Calculated properties

formula	space group	theory	average volume per atom [Å3/atom]
Cu3AsSe4	P-43m, #215	LDA	20.5
RhPt	P4/nmm, #129	HSE	14.3
Zn3PbTe4	P-43m	r²SCAN	33.0
SrPtO3	Cmcm, #63	r²SCAN	12.5